Computed values

When a Nb<sub>2</sub>Sn(001) slab in I4/mmm (film thickness 18.1 Å) is calculated with r2SCAN meta-GGA, the work function is 3.62 eV. We ran optB86b-vdW on a NbNiSn(110) slab in F-43m (film thickness 12.6 Å) and found that its work function is 4.69 eV. We ran r2SCAN meta-GGA on the (110) surface of CoB in Pnma (3.9 Å film) (remark: doubtful) and found that its work function is 5.25 eV. When a MoNi<sub>2</sub>Zn(110) slab in P4/mmm (film thickness 5.6 Å) is calculated with r2SCAN meta-GGA, the work function is 4.56 eV. When a Sc<sub>2</sub>Zr<sub>3</sub>N<sub>4</sub>(10-10) slab in P-3m1 (film thickness 11.1 Å) is calculated with HSE06 hybrid DFT, the work function is 3.44 eV. When the (11-20) surface of MgLaAg2 in P63/mmc (9.6 Å film) is calculated with MS-B86bl, the work function is 3.17 eV. When the (10-10) surface of MnNi5 in P-62m (11.1 Å film) is calculated with optB88-vdW, the work function is 4.18 eV. When a CmAs(001) slab in Fm-3m (film thickness 5.8 Å) is calculated with optB86b-vdW+SOC (remark: doubtful), the work function is 3.62 eV. When the (110) surface of MoReS2Te2 in Imm2 (5.0 Å film) is calculated with DFT-LDA, the work function is 4.89 eV. When the (010) surface of Rb2Pd3S4 in Fddd (10.7 Å film) is calculated with DFT-LDA, the work function is 4.30 eV. We ran HSE12s on the (101) surface of Sr2Ag in I4/mcm (10.5 Å film) and found that its work function is 2.58 eV. When the (110) surface of OsSbTe in P21/c (8.9 Å film) is calculated with DFT (PBEsol), the work function is 4.68 eV. We ran DFT (PBEsol) on a Cr<sub>2</sub>Al<sub>3</sub>(110) slab in P4<sub>1</sub>32 (film thickness 9.1 Å) and found that its work function is 4.27 eV. When Sb substituting for Se (next to 3 Ta) in a sheet of TaMoSe4 (1 in 24) is calculated with DFT-LDA, the work function is 5.51 eV. When a Cu<sub>2</sub>NiAsS<sub>4</sub>(100) slab in I-42m (film thickness 7.8 Å) is calculated with vdW-DF-C09, the work function is 5.05 eV. We ran DFT (PBEsol) on a slab cut parallel to the (11-20) plane of Ba<sub>2</sub>Pt (approximately 9 Å thick, with Pd on the outermost Pt sites) and found that its work function is 2.34 eV. When the (11-20) surface of ZrPtGe in P63mc (8.6 Å film) is calculated with DFT (PBEsol), the work function is 4.54 eV. We ran r2SCAN meta-GGA on a TiV<sub>5</sub>W<sub>6</sub>(001) slab in Immm (film thickness 13.0 Å) and found that its work function is 4.93 eV. When the (010) surface of AgSnCrSe3 in Cmcm (14.4 Å film) is calculated with DFT (PBEsol), the work function is 4.53 eV. When a Mg<sub>4</sub>In<sub>3</sub>Ga(110) slab in P4/mmm (film thickness 6.8 Å) is calculated with HSE12, the work function is 3.97 eV. We ran r2SCAN meta-GGA on a Sr<sub>3</sub>Al<sub>2</sub>Sn<sub>4</sub>(010) slab in C2/m (film thickness 6.8 Å) and found that its work function is 3.29 eV. When an epsilon-W<sub>2</sub>C(11-20) slab (film thickness 5.2 Å) is calculated with r²SCAN+SOC, the work function is 4.00 eV. In the lab, W2C (phase not stated) shows a work function of 3.85 eV (polycrystal, carburised W wire, phase presumed W2C, Richardson constant A = 0.35 A/cm2/K2, thermionic emission). We ran DFT (PBEsol) on a slab cut parallel to the (110) plane of Mg<sub>3</sub>RhCu<sub>2</sub> (approximately 9 Å thick, with In on the outermost Mg sites) and found that its work function is 4.50 eV. We ran MGGAC on the (110) surface of Ru2NiAl3 in P4/mmm (8.4 Å film) and found that its work function is 4.90 eV.